{"formula": "CH4 adsorbed on the α-cristobalite SiO2 (101) surface (4.9 single silanols nm⁻²)", "case": "intact molecule, surface coverage 0.61 nm^-2", "xc": "r2SCAN+rVV10", "remark": "this method missed its lab check", "binding energy to the surface (negative if bound) [eV]": -0.17}
{"formula": "SiH3(NEt2) adsorbed on amorphous HfO2 with 6.7 OH per nm²", "case": "intact molecule, surface coverage 0.84 nm^-2", "xc": "r2SCAN+rVV10", "remark": "not checked against measurements; one small patch, and a learned potential made the glass", "binding energy to the surface (negative if bound) [eV]": -1.13}
{"formula": "GaEt3 adsorbed on Si(111), with one H on each top Si atom", "case": "intact molecule, surface coverage 0.87 nm^-2", "xc": "RPBE-D3//r2SCAN+rVV10", "remark": "not checked against measurements", "binding energy to the surface (negative if bound) [eV]": -0.53}
{"formula": "CHF3-adsorbed hydroxylated α-Al2O3 (0001) surface, 15.3 bridging OH groups/nm²", "case": "intact molecule, surface coverage 0.73 nm^-2", "xc": "RPBE-D3//r2SCAN+rVV10", "remark": "not checked against measurements", "binding energy to the surface (negative if bound) [eV]": -0.38}